DFT results

formula	case	method	remark	C_Q(¹⁷O) [MHz]
amorphous InGaZnO₄ (a-InGaZnO₄)	O atom (bonded to 2 Ga and 1 Zn; to 1 In, 2 Ga and 1 Zn without the defect; 3.22 Å from the defect) at interstitial H (charge +1; as a hydroxyl; nearest metals In at 2.6 Å, In at 2.7 Å, Ga at 3.0 Å, Ga at 3.0 Å and Zn at 3.4 Å)	HSE06 on r2SCAN geometries	such values missed their lab check; a learned potential made the glass	3.90